{"compound": "gaseous antimony trihydride (SbH3)", "system": "Sb atom (bonded to 3 H), isolated, in vacuum", "method": "PBEsol ΔSCF on r2SCAN+rVV10 geometries", "remark": "its lab check passed, but lacked some of these elements; its calibration, in a metal, may not carry over", "core-level Sb 3d5/2 binding energy (from the vacuum level, calibrated to one measured line) [eV]": 535.55}
{"compound": "gaseous tris(dimethylamido)antimony (Sb(NMe2)3)", "system": "Sb atom (bonded to 3 N), isolated, in vacuum", "method": "HSE06 ΔSCF on r2SCAN+rVV10 geometries", "remark": "its lab check passed, but lacked some of these elements; its calibration, in a metal, may not carry over", "core-level Sb 3d5/2 binding energy (from the vacuum level, calibrated to one measured line) [eV]": 534.80}
{"compound": "bare GaSb(110) surface", "method": "PBEsol ΔSCF on r2SCAN+rVV10 geometries", "remark": "the substrate's Sb line converged slowly; its calibration, in a metal, may not carry over", "core-level Sb 3d5/2 binding energy (interior line, about 5 Å deep, from the vacuum level, calibrated to one measured line) [eV]": 532.55}
{"compound": "gaseous triethoxoantimony (Sb(OEt)3)", "system": "Sb atom (bonded to 3 O), isolated molecule", "method": "HSE06 ΔSCF on r2SCAN+rVV10 geometries", "remark": "its lab check passed, but lacked some of these elements; its calibration, in a metal, may not carry over", "core-level Sb 3d5/2 binding energy (from the vacuum level, calibrated to one measured line) [eV]": 536.03}
{"compound": "α-cristobalite SiO2 (101) with silanol number α_OH = 4.9 nm⁻² (single silanols)", "system": "Sb atom (in C6H19N3Sb; bonded to 3 N, and to O of the surface) of reacted Sb(NMe2)3 (turned into C6H19N3Sb (with H from the slab, on O)), adsorbed at a surface density of 0.61 × 10¹⁴ per cm²", "method": "PBEsol ΔSCF on r2SCAN+rVV10 geometries", "remark": "its lab check passed, but had no case like this; its calibration, in a metal, may not carry over; other products may be lower; less sure, as electrons probably drifted into a level that the hole pulls down", "core-level Sb 3d5/2 binding energy (from the vacuum level of the adsorbate-free surface, calibrated to one measured line) [eV]": 535.18}
{"compound": "gaseous antimony triiodide (SbI3)", "system": "Sb atom (bonded to 3 I), isolated, in vacuum", "method": "PBEsol ΔSCF on r2SCAN+rVV10 geometries", "remark": "its lab check passed, but lacked some of these elements; its calibration, in a metal, may not carry over", "core-level Sb 3d5/2 binding energy (from the vacuum level, calibrated to one measured line) [eV]": 536.54}
{"compound": "adsorbate-free Cu(111)", "system": "Sb atom (bonded to 3 Cu of the surface) of reacted SbCl3 (split into Sb (on Cu) and 3 × Cl (on Cu)), adsorbed at a surface density of 1.14 × 10¹⁴ per cm²", "method": "PBEsol ΔSCF on r2SCAN+rVV10 geometries", "remark": "its lab check passed, but had no case like this; its calibration, in a metal, may not carry over; other products may be lower", "core-level Sb 3d5/2 binding energy (from the Fermi level, calibrated to one measured line) [eV]": 527.19}